{"compound": "cubic perovskite SrSiO3", "system": "Gd replacing Sr (GdSr), 1 in every 8 substituted", "method": "PBEsol", "cell parameter a [Å]": 3.668, "mean distance between the dopant and its 12 nearest neighbours [Å]": 2.557, "change in average atomic volume [%]": 1.355}
{"compound": "Rh2NiZn3", "space_group": "P-3m1", "method": "r2SCAN", "cell parameter a [Å]": 4.165, "lattice parameter c [Å]": 10.20}
{"compound": "Sc4InGeC2", "space_group": "P-6m2", "method": "r2SCAN", "cell parameter a [Å]": 3.334, "lattice parameter c [Å]": 14.63}
{"compound": "ScRhAu2", "space_group": "I-4m2", "method": "r2SCAN", "cell parameter a [Å]": 4.080, "lattice parameter c [Å]": 8.043}